We ran PBE+D3(BJ) on HfSnCl8 (space group P2) (-3% uniaxial strain along [100]) and found that its volume per atom is 27 Å3/atom.
We ran EAM (force field) on Fe7W (space group Im-3m) and found that its volume per atom is 12 Å3/atom.